Task: estimate the PET-OMat-S (machine-learned potential) result for orthorhombic ordered Ta$_{1.5}$Nb$_{0.5}$Ru$_{3}$ in Amm2, #38.
Answer: Hill-averaged shear modulus G$_{H}$ 73.36 GPa, VRH Young's modulus 198.4 GPa, highest Γ-point phonon frequency of the simulation cell 249.7 cm⁻¹, Ta$_{2}$Ru$_{3}$–Nb$_{2}$Ru$_{3}$ mixing energy (I4/mmm endmembers as reference) 0.667 meV/atom, ν (Hill average) 0.352 and longitudinal wave speed c$_{L}$ in a polycrystal 4.979 km/s

Task: estimate the DFT (r2SCAN) result for tetragonal indium bismuthide in P4/nmm, #129 (+2.4% biaxial strain in (001), no Poisson relaxation) (remark: doubtful: it relaxed to a cell whose proportions differ from the given one's by over 8%).
Answer: lowest zone-center optical phonon frequency (negative if imaginary) 37.45 cm⁻¹

Task: estimate the DFT (r2SCAN) result for tetragonal PtPd intermetallic in I4$_{1}$/amd, #141.
Answer: ρλ perpendicular to the c-axis 4.686 10⁻¹⁶ Ω m², (ρλ)_c 5.621 10⁻¹⁶ Ω m² and ΔE relative to the CuPt-type structure 17.95 meV/atom

Task: estimate the DFT (PBEsol) result for BaMg3C4N8 in R-3m.
Answer: atomic volume 12.8 A^3/atom

Task: estimate the DFT (PBEsol) result for CoTe5 in P2/m.
Answer: D$_{calc}$ 7.061 g/cm³, average nearest-neighbor distance 2.754 angstrom, unit-cell parameter a 3.868 angstrom, length of lattice vector b 5.854 angstrom, unit cell dimension c 7.449 angstrom and conventional unit cell angle β 103.7 deg

Task: estimate the DFT (PBEsol) result for trigonal Mg$_{3}$ZnGe$_{2}$O$_{8}$ in P-3m1, #164 (same cell size and shape as Mg$_{3}$ZnSi$_{2}$O$_{8}$).
Answer: calculated bandgap 3.06 eV

Task: estimate the DFT (r2SCAN) result for monoclinic ordered Si$_{0.5}$Ge$_{0.125}$Sn$_{0.375}$ in Cm, #8.
Answer: formation energy 0.15 eV/atom

Task: estimate the PET-MAD-S 1.6 (machine-learned potential) result for monoclinic strontium hafnium lead oxide (Sr$_{4}$HfPbO$_{8}$) in P2/m, #10 (+6.75% [001]/[010] shear strain).
Answer: ΔE vs. the undeformed cell 13.69 meV/atom and stress in shear 4.260 GPa

Q: What does DFT (r2SCAN) give for CaBe in Pmma (remark: doubtful: the cell and its end members may not have kept one structure)?
A: The ΔE$_{mix}$ vs. P63/mmc Be and P63/mmc Ca is 344.3 meV/atom.

Task: estimate the HSE03 result for monoclinic potassium mercury oxide (K$_{6}$Hg$_{3}$O) in C2/m, #12.
Answer: density of states within about 0.2 eV of the Fermi energy 0.467 states/eV per atom

Q: What does DFT (PBEsol) give for monoclinic calcium cadmium zinc oxide (CaCdZnO$_{3}$) in P2$_{1}$/m, #11?
A: The lowest zone-center optical phonon frequency (negative if imaginary) is 77.93 cm⁻¹, the ⟨ε$_{∞}$⟩ is 5.190, the mean phonon thermal conductivity κ$_{ph}$ at a temperature of 300 K is 2.431 W/(m K), the mean phonon thermal conductivity κ$_{ph}$ at 300 K, excluding phonon-isotope scattering is 2.439 W/(m K) and the isotropically averaged refractive index n(λ → ∞) is 2.278.

Q: What does HSE06+D3 give for tetragonal bismuth oxychloride?
A: The calculated direct band gap is 4.191 eV.
When it is measured, the smallest direct gap is 3.5 eV (298 K, optical absorption).

Q: What does SCAN give for Al2B3N5 in I-4m2 (at 5 GPa)?
A: The atomic volume is 7.4 A^3/atom.

Task: estimate the DFT (r2SCAN) result for tetragonal IrCuMg$_{4}$ intermetallic in P4/mmm, #123.
Answer: D$_{calc}$ 4.869 g/cm³, average nearest-neighbor distance 2.668 angstrom, unit-cell parameter a 4.395 angstrom, unit cell dimension c 6.232 angstrom and mean distance d$_{avg}$ of the 4 nearest atoms from the Mg site 2.694 angstrom

Q: What does DFT (r2SCAN) give for cubic VZn$_{3}$ intermetallic in Pm-3m, #221?
A: The formation energy is -0.08 eV/atom.

Q: What does DFT (r2SCAN) give for 3R beta-CuCNS?
A: The lowest zone-center optical phonon frequency (negative if imaginary) is 119.2 cm⁻¹, the ⟨ε$_{∞}$⟩ is 4.596, the isotropically averaged refractive index n(λ → ∞) is 2.144 and the optical birefringence (extraordinary minus ordinary) is 0.556.